1. rhombohedral Na4BaBi2 in R-3m, #166: PBEsol (remark: without LO-TO splitting) highest zone-center phonon 185 cm-1
2. orthorhombic Ti3O in Cmmm, #65: optPBE-vdW density of states within about 0.2 eV of the Fermi level 0.543 states/eV per atom, mean Fermi velocity 3.079 10⁵ m/s
3. B20 CoSi, +1.5% uniaxial strain along [111]: WC volume 10.8 Å³/atom
4. CuBC4N4 in P-43m, +2.4% biaxial strain in the (111) plane: r²SCAN energy relative to the unstrained cell 3.370 meV/atom, mean in-plane stress, positive in tension 1.575 GPa
5. monoclinic ScGaAl2N4 in P2/m, #10: PET-OMAD-S (machine-learned potential) (remark: without LO-TO splitting) highest zone-center phonon 688 cm-1
6. tetragonal Al2S3 in I41md, #109: LDA volume 22.8 Å³/atom
7. NaSrTlCl6 in P312: r²SCAN (remark: doubtful) hole mass (harmonic mean over directions) 1.899 m_e
8. NiAs-type NbS in P63/mmc, -1.5% biaxial strain in the (10-10) plane: HSE06 lowest optical phonon at the zone centre (negative if imaginary) 155.7 cm⁻¹
9. trigonal SrCa2S3 in P-3m1, #164: PET-OMat-S+D3(BJ) (machine-learned potential) (remark: without LO-TO splitting) highest zone-center phonon 312 cm-1
10. Mg3ZnSe2Te2 in R3m: r2SCAN+SOC volume 28.7 Å³/atom
11. monoclinic Cd2Zn2Se3Te in Pm, #6, +2.25% shear strain between [001] and [010]: Stillinger-Weber (force field) energy relative to the unstrained cell 1.333 meV/atom, shear stress 0.705 GPa
12. trigonal Ga5AlPAs5 in P3m1, #156: r2SCAN+SOC volume 22.3 Å³/atom